Computed values

With LDA, we obtain for AlFe7 (space group I4/mmm) (+3.6% biaxial strain in the (001) plane) a net magnetization of 1.62 μ_B/atom.
Calculations on Mn2LaSiN (space group Cmcm) (+1.5% uniaxial strain along [100]) with PBEsol+DMFT yield a theoretical band-gap energy of 0.00 eV.
Calculations on Co3Fe2V2 (space group R3m) with GGA-PBEsol yield a net magnetization of 1.16 μ_B/atom.
Calculations on SrNbNO2 (space group Ima2) with MACE-MPA-0+D3(BJ) (machine-learned potential) yield an atomic volume of 13.5 Å3/atom.
Calculations on Al2CuNi3 (space group P3m1) (-1.2% biaxial strain in the (11-20) plane) with r²SCAN yield an atomic volume of 11.7 Å3/atom.
With r²SCAN, we obtain for AlGa5N3As3 (space group P3m1) (-1.2% biaxial strain in the (0001) plane) a D(E) averaged from about 0.4 eV below to about 0.4 eV above E_F of 0.100 states/eV per atom, a ΔE vs. the undeformed cell of 3.378 meV per atom and an avg. in-plane stress (+ = tension) of -2.704 GPa.
Calculations on Ru2SrSe6 (space group P-31m) with PET-OMAD-S (machine-learned potential) yield a bulk modulus K of 78 GPa.
When Sn4Au (η, Aea2) is measured, the formation enthalpy is -38.7 kJ/mol, or -0.0802 eV/atom (273 K). With TM, we obtain for η-Sn4Au (space group Ccce) (started as Aea2) a formation energy per atom of -0.16 eV per atom.
Calculations on MgCaSrPAs (space group Cmc21) (+1.2% biaxial strain in the (100) plane) with HSE yield a lattice parameter along the a axis of 4.282 angstrom, a lattice constant b of 16.82 angstrom, a unit-cell parameter c of 7.342 angstrom, a crystal density of 3.240 g/cc, an average nearest-neighbor distance ⟨d_NN⟩ of 2.768 angstrom and a smallest first-neighbour distance of magnesium of 2.554 angstrom.
With r²SCAN+D3(BJ), we obtain for CB4Cl6O (space group R3m) (+4.5% shear strain between [11-20] and [0001]) (remark: doubtful: the result may have an error that comes from the set-up or the analysis) a hole conductivity effective mass (directional harmonic mean) of 3.864 mₑ.
Calculations on PdNi5Te6Se2 (space group R3m) (+1% biaxial strain in the (0001) plane) with GGA-PBEsol yield an atomic volume of 20.7 Å3/atom.
Calculations on Ga4ZnMn5 (space group P4/mmm) with SevenNet-0 (machine-learned potential) yield an atomic volume of 13.4 Å3/atom.